Formula & Symmetry & Case & Method & Plasma energy of the conductivity under 0.5 eV by DMFT [eV] \\
\hline
ScMn3Co4Sb4 & P-43m & double counting: fixed, bands: r2scan, kelvin: 600, wavelength: 5000 & r2SCAN+DMFT at 600 K with no U on the anions and a fixed double counting, paramagnetic, from the conductivity under 0.5 eV & 2.72 \\
Co2AlRh3S8 & R3m & - & r2SCAN+DMFT at 600 K with no U on the anions, paramagnetic, from the conductivity under 0.5 eV & 1.08 \\
spinel MgNi2O4 & - & double counting: following, bands: r2scan, kelvin: 600, wavelength: 5000 & r2SCAN+DMFT at 600 K with no U on the anions, paramagnetic, from the conductivity under 0.5 eV & 2.49 \\
Fe2Al2SiTe2 & R-3m & - & r2SCAN+DMFT at 600 K with no U on the anions and a fixed double counting, paramagnetic, from the conductivity under 0.5 eV & 2.69 \\